First-principles data

Calculations on RbThSe2F in P21/m, #11 with r2SCAN+rVV10 yield a distance between the nearest thorium and fluorine atoms of 2.16 Å, a distance between the nearest rubidium and fluorine atoms of 2.77 Å and a distance between the nearest thorium and selenium atoms of 2.87 Å.
Calculations on C14H13N5O2S in P-1 with r2SCAN+rVV10 yield a distance between the nearest carbon and hydrogen atoms of 1.08 Å, a distance between the nearest oxygen and nitrogen atoms of 1.22 Å, a distance between the nearest carbon and nitrogen atoms of 1.31 Å, a nearest-neighbour N–N distance of 1.36 Å, a nearest-neighbour C–C distance of 1.38 Å and a distance between the nearest carbon and sulfur atoms of 1.74 Å.
Calculations on Ca4PtAu in C2/c, #15 with r²SCAN yield a distance between the nearest calcium and platinum atoms of 2.93 Å and a distance between the nearest calcium and gold atoms of 3.04 Å.
With r²SCAN, we obtain for Y2Co in Pnma, #62 a distance between the nearest yttrium and cobalt atoms of 2.62 Å.
With r²SCAN, we obtain for Zr2Co2Ga in Immm, #71 a nearest-neighbour Co–Co distance of 2.24 Å, a distance between the nearest cobalt and gallium atoms of 2.49 Å and a distance between the nearest zirconium and cobalt atoms of 2.67 Å.
Calculations on Ra2UAmO6 in C2/m, #12 with r2SCAN+U yield a distance between the nearest uranium and oxygen atoms of 2.15 Å, a distance between the nearest americium and oxygen atoms of 2.32 Å and a distance between the nearest radium and oxygen atoms of 2.82 Å.
With r2SCAN+U, we obtain for Co2O3 in R-3c a distance between the nearest cobalt and oxygen atoms of 1.89 Å.
Calculations on HfZr2Co in Pnma, #62 with r²SCAN yield a distance between the nearest hafnium and cobalt atoms of 2.52 Å and a distance between the nearest zirconium and cobalt atoms of 2.55 Å.
Calculations on C6H4N2O5 in P212121, #19 with r2SCAN+rVV10 yield a distance between the nearest hydrogen and oxygen atoms of 1.02 Å, a distance between the nearest carbon and hydrogen atoms of 1.08 Å, a distance between the nearest carbon and oxygen atoms of 1.21 Å, a distance between the nearest oxygen and nitrogen atoms of 1.23 Å and a distance between the nearest carbon and nitrogen atoms of 1.35 Å.
With r²SCAN, we obtain for Mg2VPd8 in C2/m a distance between the nearest magnesium and palladium atoms of 2.66 Å, a distance between the nearest vanadium and palladium atoms of 2.69 Å and a nearest-neighbour Pd–Pd distance of 2.72 Å.
With r²SCAN, we obtain for Cs2AgF5 in P4/mmm, #123 a distance between the nearest silver and fluorine atoms of 2.00 Å and a distance between the nearest cesium and fluorine atoms of 3.17 Å.
Calculations on Nb4Co2C in Fd-3m, #227 with r²SCAN yield a distance between the nearest niobium and carbon atoms of 2.18 Å and a distance between the nearest niobium and cobalt atoms of 2.52 Å.
With r2SCAN+U, we obtain for NpCm2O6 in P-3m1, #164 a distance between the nearest neptunium and oxygen atoms of 2.08 Å and a d_NN(Cm–O) of 2.35 Å.
Calculations on Ag2ZnGa8 in C2/m with r²SCAN yield a distance between the nearest silver and gallium atoms of 2.64 Å, a nearest-neighbour Ga–Ga distance of 2.65 Å and a distance between the nearest zinc and gallium atoms of 2.70 Å.
With r²SCAN, we obtain for Sr5Al2Si2N8 in Pbcn, #60 a distance between the nearest silicon and nitrogen atoms of 1.70 Å, a distance between the nearest aluminum and nitrogen atoms of 1.89 Å and a distance between the nearest strontium and nitrogen atoms of 2.52 Å.
Calculations on LiLaSn2 in Cmcm, #63 with r²SCAN yield a distance between the nearest lithium and tin atoms of 2.55 Å and a distance between the nearest lanthanum and tin atoms of 3.46 Å.
Calculations on Rb2LiScCl6 in Fm-3m, #225 with r2SCAN+rVV10 yield a distance between the nearest scandium and chlorine atoms of 2.48 Å, a distance between the nearest lithium and chlorine atoms of 2.53 Å and a distance between the nearest rubidium and chlorine atoms of 3.54 Å.
With r²SCAN, we obtain for Ag4Al in I4/m, #87 a distance between the nearest silver and aluminum atoms of 2.83 Å.
With r2SCAN+rVV10, we obtain for K2MgSiTe4 in I-42m a distance between the nearest silicon and tellurium atoms of 2.54 Å, a distance between the nearest magnesium and tellurium atoms of 2.82 Å and a nearest-neighbour K–K distance of 3.54 Å.
With r²SCAN, we obtain for Y8CuAl3 in P63mc, #186 a distance between the nearest yttrium and copper atoms of 2.74 Å, a distance between the nearest yttrium and aluminum atoms of 3.03 Å and a nearest-neighbour Y–Y distance of 3.35 Å.
With r2SCAN+U+rVV10, we obtain for RbAgMnCl4 in P21/m, #11 a distance between the nearest manganese and chlorine atoms of 2.34 Å, a distance between the nearest silver and chlorine atoms of 2.56 Å and a distance between the nearest rubidium and chlorine atoms of 3.23 Å.
With r2SCAN+rVV10, we obtain for Cs2Ag2HgCl6 in R-3m, #166 a distance between the nearest silver and chlorine atoms of 2.45 Å, a distance between the nearest mercury and chlorine atoms of 2.66 Å and a distance between the nearest cesium and chlorine atoms of 3.53 Å.
With r²SCAN, we obtain for Sc2Ni3IrSi4 in P-4m2, #115 a distance between the nearest nickel and silicon atoms of 2.21 Å, a distance between the nearest iridium and silicon atoms of 2.35 Å and a distance between the nearest scandium and nickel atoms of 2.91 Å.
Calculations on Ba2Cd2As3 in C2/m, #12 with r2SCAN+rVV10 yield a nearest-neighbour As–As distance of 2.49 Å, a distance between the nearest cadmium and arsenic atoms of 2.72 Å and a distance between the nearest barium and arsenic atoms of 3.25 Å.